InGaS₃ (Cmc2₁) by HSE06+D3 => magnetic moment 0.0 Bohr magnetons per atom
CoAl₃ (Pnma) by r²SCAN => magnetic moment 0.0 Bohr magnetons per atom
HfTeO₄ (P2₁/c) by r2SCAN+D4 => magnetic moment 0.0 Bohr magnetons per atom
LaPd₂Ga (Pnma) by r²SCAN => magnetic moment 0.0 Bohr magnetons per atom
InAs4O6I (P6/mmm) by r2SCAN+rVV10 => magnetic moment 0.0 Bohr magnetons per atom
Cu₃TeI (P2₁3) by r2SCAN+rVV10 => magnetic moment 0.0 Bohr magnetons per atom
ordered Cs₀.₂₅K₀.₇₅F (Pm3̄m) by r²SCAN => magnetic moment 0.0 Bohr magnetons per atom
TiTa2B6 (P6/mmm) by r²SCAN => magnetic moment 0.0 Bohr magnetons per atom
Mg(BF4)2 (P-3m1) by r²SCAN => magnetic moment 0.0 Bohr magnetons per atom
Na₆Li₂Ti₇O₁₈ (C222₁) by r²SCAN => magnetic moment 0.0 Bohr magnetons per atom
Sc2Ir5BeB2 (P4/mbm) by r²SCAN => magnetic moment 0.0 Bohr magnetons per atom
MnP-type iron arsenide (Pnma) by r²SCAN => magnetic moment 0.0 Bohr magnetons per atom